DFT results

* α-V2Cu3O8 (P-1): HSE06 hybrid DFT calculated smallest valence-to-conduction band separation at the same k-point 3.27 eV
* Ni2Na4Rb2O5 (Pnnm): r2SCAN+rVV10 formation energy -1.33 eV/atom
* GaZn2CuTe4 (I-4): r2SCAN meta-GGA magnetization M 0.00 μB per atom
* ordered Mg0.2Hg0.8Te (I-4m2): r2SCAN+rVV10 bulk modulus B 42 GPa